Computed values

* C7H16F3NO3S in P-1, at 0.5 GPa: HSE06+D3 computed band gap 8.0 eV